Simulation summary

Crystal  System  Method  Remark  0 K thermochemical threshold energy [eV]
gas-phase dissociative ionization e⁻ + W(CO)5(NMe3) → W(CO)5⁺ + NMe3 + 2 e⁻  -  B2GP-PLYP-D3(BJ)//ωB97X-D3(BJ)  not checked against measurements  10.16
the gas-phase ion-pair formation e⁻ + GeH2(NMe2) → GeH2⁻ + NMe2⁺ (rearranged) + e⁻  -  CCSD(T)//ωB97X-D3(BJ)  not checked against measurements  6.80
gas-phase ion-pair formation e⁻ + ScCl2(NHtBu) → ScCl(NHtBu)⁺ + Cl⁻ + e⁻  -  PBE0-D3(BJ)//ωB97X-D3(BJ)  not checked against measurements  7.51
the gas-phase dissociative electron attachment e⁻ + Pt(allyl)2 → Pt(allyl) + allyl⁻  -  CCSD(T)//ωB97X-D3(BJ)  not checked against measurements  3.63
the gas-phase ion-pair formation e⁻ + Se(NH2)(OtBu) → Se(OtBu)⁺ + NH2⁻ + e⁻  -  B2GP-PLYP-D3(BJ)//ωB97X-D3(BJ)  not checked against measurements  9.95
gas-phase dissociative electron attachment e⁻ + TeMe(OtBu) → Te(OtBu) + CH3⁻  -  ωB97M-V//ωB97X-D3(BJ)  not checked against measurements  2.17
gas-phase dissociative electron attachment e⁻ + Ge(OH)(iPr-amd) → Ge(OH)⁻ + iPr-amd  iPr-amd: N,N'-diisopropylacetamidinato  B2GP-PLYP-D3(BJ)//ωB97X-D3(BJ)  not checked against measurements  3.38
the gas-phase dissociative ionization e⁻ + YH(NMe2)2 → YH(NMe2)⁺ + NMe2 + 2 e⁻  -  ωB97M-V//ωB97X-D3(BJ)  not checked against measurements  9.24
gas-phase dissociative electron attachment e⁻ + LaCl2(NHtBu) → LaCl(NHtBu)⁻ (rearranged) + Cl  -  r2SCAN-D4//ωB97X-D3(BJ)  not checked against measurements  4.45
gas-phase ion-pair formation e⁻ + YH(NMe2)2 → Y(NMe2)2⁺ + H⁻ + e⁻  -  ωB97M-V//ωB97X-D3(BJ)  not checked against measurements  7.52
gas-phase dissociative ionization e⁻ + Hf(NMe2)(OEt) → Hf(NMe2) + OEt⁺ (rearranged) + 2 e⁻  -  CCSD(T)//ωB97X-D3(BJ)  not checked against measurements  11.60
gas-phase dissociative ionization e⁻ + Me2S2 → SMe⁺ (rearranged) + SMe + 2 e⁻  parent molecule: dimethyl disulfide  r2SCAN-D4//ωB97X-D3(BJ)  not checked against measurements  10.62